Computed values

Al₂Fe₃Th [P6/mmm, No. 191], (303̄1) slab; r2SCAN; work function 3.79 eV
PdNiSi₂ [Pmc2₁, No. 26], (110) slab, no spin; r2SCAN; work function 4.79 eV
Zr3S [P42/n], (121) surface; r2SCAN+rVV10; work function 3.66 eV
MoNbB [Cmcm, No. 63], (150) slab; PBEsol; work function 4.58 eV
hexagonal GaPtMn [P6₃/mmc, No. 194], (101̄2) slab; r2SCAN; work function 4.53 eV
AlTiGe [Cmcm, No. 63], (131) slab; r2SCAN; work function 4.19 eV
Zr₂ScSb [P4₂/mmc, No. 131], (212) slab; PBEsol; work function 3.48 eV
ZrCu₂Te₃ [C2/m, No. 12], (100) slab; PBEsol; work function 4.47 eV
Ga₂Ta₃N [P4₁32, No. 213], (110) slab; r2SCAN+rVV10; work function 4.31 eV
V₂TiN [C222₁, No. 20], (101) slab; r2SCAN; work function 3.61 eV
Sn₂Ni₂Gd [P4/nmm, No. 129], (102) slab; r2SCAN; work function 4.16 eV
CuTa₂ [I4/mmm, No. 139], (116) slab; r2SCAN; work function 4.13 eV
Rh₂Ge [Pnma, No. 62], (112) slab; r2SCAN; work function 4.65 eV
Al₂Zr₂Hf₃Si₂ [P2₁/c, No. 14], (100) slab; r2SCAN; work function 4.68 eV
NiLiN [P4/mmm, No. 123], (110) slab; r2SCAN; work function 4.38 eV
BeZrSi [P6₃/mmc, No. 194], (112̄4) slab; r2SCAN; work function 4.19 eV
AlAg₂Pd₂ [I4/mmm, No. 139], (107) slab; PBEsol; work function 4.68 eV
ZnLa₃Si₃ [Cmcm, No. 63], (021) slab; r2SCAN; work function 2.55 eV
Ti₅As₃ [Pnma, No. 62], (011) slab; r2SCAN; work function 4.04 eV
TiCoPt [I4mm], (110) surface; r2SCAN; work function 4.49 eV
Pb₂PdNa₆ [R3̄m, No. 166], (0001) slab; r2SCAN; work function 2.57 eV
PtGd [Pnma, No. 62], (100) slab; r2SCAN+rVV10; work function 3.89 eV
MoTa₃ [Immm, No. 71], (015) slab; r2SCAN; work function 4.04 eV
A15 Mo3Os [Pm-3n], (211) surface; r2SCAN+rVV10; work function 4.52 eV